DFT results

r²SCAN predicts that a (201)-oriented surface of Ba$_3$MgAu$_3$ (C2/m, monoclinic) has a work function of 2.33 eV.
PBEsol predicts that a (213)-oriented surface of ScTi$_2$Ru$_3$ (P4/mmm, tetragonal) has a work function of 3.81 eV.
r²SCAN gives a (001)-oriented surface of orthorhombic nickel germanide (no spin) a work function of 4.56 eV.
r²SCAN predicts that a (210)-oriented surface of Pt$_2$HgSb (Pbcm, orthorhombic) has a work function of 4.71 eV.
r²SCAN predicts that a (10$\bar{1}$7)-oriented surface of Mo$_2$CH (R$\bar{3}$m, rhombohedral) has a work function of 4.19 eV.
r²SCAN gives a (210)-oriented surface of A15 Mo$_3$Ge a work function of 4.42 eV.
r²SCAN predicts that the (110) surface of La3Ag (P4/mmm) has a work function of 2.84 eV.
r²SCAN gives the (010) facet of DyMgB4 (Cmmm, #65) a work function of 2.98 eV.
r²SCAN+rVV10 gives a (01$\bar{1}$5)-oriented surface of Ag$_2$Te$_3$ (R$\bar{3}$m, rhombohedral) a work function of 5.14 eV.
r²SCAN+rVV10 gives the (30-31) surface of ZrPd2Be3 (P6/mmm) a work function of 4.08 eV.
r²SCAN+rVV10 predicts that a (107)-oriented surface of Cs$_2$In$_2$Sb$_2$I (I4/mmm, tetragonal) has a work function of 3.48 eV.
r²SCAN predicts that a (103)-oriented surface of BaAg$_2$Sn$_2$ (I4/mmm, tetragonal) has a work function of 3.61 eV.
r²SCAN predicts that a (10$\bar{1}$3)-oriented surface of Zr$_2$TaB$_6$ (P6/mmm, hexagonal) has a work function of 4.25 eV.
PBEsol predicts that a (12$\bar{3}$2)-oriented surface of Mg$_2$Rh$_3$Sb (R$\bar{3}$m, rhombohedral) has a work function of 4.28 eV.
r²SCAN predicts that a (0001)-oriented surface of Ra$_2$Ni$_2$Cu (P$\bar{3}$m1, trigonal) (no spin) has a work function of 2.55 eV.
r²SCAN predicts that a (221)-oriented surface of gold dioxide (P4$_2$/mnm, tetragonal) has a work function of 7.10 eV.